Simulation summary

IrSbP (P2₁/c, No. 14), +0.8% isotropic strain within the (001) plane
functional: TASK
remark: doubtful
directionally averaged hole effective mass (harmonic mean): 0.308 mₑ

Cd6TiO8 (Fm-3m)
functional: GLLB-SC
remark: doubtful: the differences between the cells may be largely numerical noise or rounding
conduction-band effective mass: 0.25 mₑ